- CsZnBr3 [Pm-3m]: r2SCAN+rVV10 calculated band gap volume deformation potential -2.36 eV, band gap pressure coefficient 65.1 meV per GPa, calculated change in the minimum direct gap per unit volumetric strain -2.40 eV
- SrZrN2 [R-3m]: r2SCAN+rVV10 calculated band gap volume deformation potential 1.40 eV, band gap pressure coefficient -8.4 meV per GPa, calculated change in the minimum direct gap per unit volumetric strain 1.98 eV
- NiPdPt2S4 [Cmmm]: r2SCAN+rVV10 calculated band gap volume deformation potential -0.40 eV, band gap pressure coefficient 3.2 meV per GPa, calculated change in the minimum direct gap per unit volumetric strain -0.40 eV
- protactinium pentafluoride [I422]: r2SCAN+rVV10 calculated band gap volume deformation potential -4.86 eV, band gap pressure coefficient 30.0 meV per GPa, calculated change in the minimum direct gap per unit volumetric strain -5.04 eV
- Si16Sb8As30Te9 [P-3]: r2SCAN+rVV10 calculated band gap volume deformation potential 7.83 eV, band gap pressure coefficient -350.6 meV per GPa, calculated change in the minimum direct gap per unit volumetric strain 7.83 eV
- Ba4NBr4F [I222]: r2SCAN calculated band gap volume deformation potential 3.87 eV, band gap pressure coefficient -152.8 meV per GPa, calculated change in the minimum direct gap per unit volumetric strain 3.49 eV
- Na5Ag2Cl7 [I4/mmm]: r2SCAN+rVV10 calculated band gap volume deformation potential 0.17 eV, band gap pressure coefficient -4.8 meV per GPa, calculated change in the minimum direct gap per unit volumetric strain -2.37 eV
- CsAl(CN2)2 [I4/mcm]: r2SCAN+rVV10 calculated band gap volume deformation potential -1.68 eV, band gap pressure coefficient 68.0 meV per GPa, calculated change in the minimum direct gap per unit volumetric strain -2.46 eV